DFT results

crystal  system  theory  remark  result
O-decorated 52.2° Σ75 (3 -4 0)/(2 -11 10) asymmetric GB of CsCl-structured NiAl  lowest-lying configuration found, 3.25 solute atoms nm⁻²  r2SCAN meta-GGA  not checked against measurements; a lower structure may exist; may depend on the cell's size  segregation energy from its most stable site in bulk NiAl (negative if bound) (mean per solute atom) -2.75 eV
baddeleyite-type hafnium oxide  Sn_Hf-V_O associate, charge -1, spin 1/2, on the O site with 3 Hf at a mean 2.08 Å, about C1 symmetry, nucleus: Hf with 6 O at 2.03 to 2.24 Å, 3.0 Å from the atom with the most spin  PBEsol on HSE06 geometries  -  net spin on the atom (in its Voronoi cell) 0.123 electrons
wurtzite ZnO doped with La (8.33% of cation sites), charge-compensated by cation vacancies (4.17% of cation sites)  fully relaxed, single Zn42La4O48 SQS  r2SCAN+rVV10  not checked against measurements  lattice constant a 3.243 Å; lattice constant c 5.290 Å
bare (10-10) surface of AlN  etch step *AlCl + HCl(g) → *AlCl-Cl + H (on 1 N) (HCl splitting its H-Cl bond; once the site has reacted with 1 HCl), cell area 0.93 nm²  HSE06-D3(BJ)//r2SCAN+rVV10  the saddle covers only a later part of the step  theoretical gap of the thin slab with its surface states (at the transition state) 3.47 eV
oxidative addition reaction [Ru(tmm)(CO)2] + N2H4 → [Ru(NH2)2(tmm)(CO)2] in the gas phase  tmm: trimethylenemethane  ωB97M-V//ωB97X-D3(BJ)  spin-contaminated  Eckart tunneling factor at the highest transition state (100 °C, singlet path) 2; Eckart tunneling factor at the highest transition state (200 °C, singlet path) 1.5; Eckart tunneling factor at the highest transition state (300 °C, singlet path) 1.3; Eckart tunneling factor at the highest transition state (400 °C, singlet path) 1.2
amorphous oxide with a metal composition of In:Ga:Zn = 2:1:3  Zn atom (neighbours O at 1.92, 1.94 and 2.00 Å; nearest metal Ga at 2.86 Å; 3.33 Å from the defect) at an O vacancy holding one H (charge 0; as H on metal; the missing O was bonded to 1 In and 3 Zn; nearest metals Zn at 1.9 Å, Zn at 2.2 Å, In at 2.2 Å, Zn at 2.4 Å and Zn at 3.2 Å)  LAK on r2SCAN geometries  a learned potential made the glass; it may ionize in a larger cell; this form is never the stable one in HSE06  net s spin on the atom (in its PAW sphere) 0.016 electrons; net p spin on the atom (in its PAW sphere) 0.029 electrons; net d spin on the atom (in its PAW sphere) 0.018 electrons
amorphous InGaZnO4 (cooled at 3 K/ps)  Ga atom (bonded to 4 O; 2.71 Å from the defect) at interstitial H (charge -1; as a hydroxyl; nearest metals Zn at 2.5 Å, Ga at 2.7 Å, Ga at 2.8 Å, Zn at 2.8 Å and In at 2.9 Å)  r2SCAN meta-GGA  not checked against measurements; a learned potential made the glass; metals trap two of the electrons, and in HSE06 such forms are almost never as stable as charge +1; without the cell's charged background, about 0.2 eV higher per unit of positive charge; with the core hole its sign may differ  initial-state Ga 1s binding-energy shift (relative to its element's mean in the defect-free film) -0.14 eV; initial-state Ga 1s binding-energy shift (relative to the same atom without the defect) 0.09 eV
reaction Rh(MeCp)* → Rh(cyclo[C(CH2)CHCHCHCH])* + H* on Rh(211)  -  harmonic transition-state theory on r2SCAN+rVV10//rev-vdW-DF2  the same calculation in rev-vdW-DF2 missed its lab check on barriers; the slab's lower magnetic state isn't used  log10 of the forward rate constant in s⁻¹ (200 °C) 8.1; log10 of the forward rate constant in s⁻¹ (300 °C) 9.0; log10 of the forward rate constant in s⁻¹ (400 °C) 9.6; log10 of the backward rate constant in s⁻¹ (300 °C, per site at unit coverages) 4.4